First-principles data

formula; system; functional; remark; log10 of the site-normalised net rate (s⁻¹) at 150 °C, parallel reactions not considered; log10 of the site-normalised net rate (s⁻¹) at 250 °C, parallel reactions not considered; log10 of the site-normalised net rate (s⁻¹) at 350 °C, parallel reactions not considered
bare TiN(100); "reaction [C6H6N]* + Cu(dmap)2 → dmap* + [C6H6N]Cu(dmap) (Cu(dmap)2 = bis(1-dimethylamino-2-propoxo)copper) at a full inhibitor layer of aniline (bound by aniline → C6H6N* + ½ H2; 4.5 per nm²), 1.78 nm² cell, gas at 10 Pa"; transition-state theory on rev-vdW-DF2//r²SCAN+rVV10; "not checked against measurements; from a constrained structure, not a true saddle; its electronic state is in doubt; the final products' energy is unknown; with estimated vibrations"; -62.6; -51.2; -43.5
clean W(110) surface; "reaction Hf(NMe2)4 → C8H23HfN4* + H* (by C-H scission; Hf(NMe2)4 = tetrakis(dimethylamido)hafnium) at a full inhibitor layer of imidazole (bound by imidazole → C3H3N2* + ½ H2; 6.1 per nm²), surface cell area 1.48 nm², p = 10 Pa"; transition-state theory on optB88-vdW//r²SCAN+rVV10; "not checked against measurements; from a constrained structure, not a true saddle; the final products' energy is unknown; the inhibitors move aside, over an unknown barrier; with estimated vibrations"; -33.8; -28.7; -25.1